First-principles data

Compound, Symmetry, Case, Theory, Result
orthorhombic Al2Ir, #63, -, r2SCAN, density of states N(E) averaged over approximately EF ± 0.4 eV 0.201 states/eV per atom
NdAlGe2, P-3m1, -, r2SCAN, density of states N(E) averaged over approximately EF ± 0.4 eV 0.862 states/eV per atom; spin polarization near EF 69.42 %; maximum site-projected spin moment 2.926 μ_B
Hf2Pt9Zn, P4/mmm, "Pd substituting for Pt (site 2 of 4), 1 in 18", PBEsol, density of states N(E) averaged over approximately EF ± 0.4 eV 0.507 states/eV per atom
trigonal As2CaNi2Y, #164, "Zr at the Ca position, substituted fraction x = 1/4", LDA, density of states N(E) averaged over approximately EF ± 0.4 eV 0.511 states/eV per atom